Crystal & Space group & Method & Average linear thermal expansion coefficient from 300 to 1000 K calculated with r2SCAN [ppm/K] & Constant-volume thermal pressure coefficient at 300 K from the r2SCAN functional [MPa/K] & Average Grüneisen parameter at 300 K from dispersion-corrected r2SCAN & α$_{V}$/3 at 300 K (r2SCAN) [ppm/K] \\
\hline
orthorhombic La$_{2}$InTe & Cmcm & r2SCAN+rVV10, quasi-harmonic to first order & 11.1 & 1.77 & 1.434 & 10.8 \\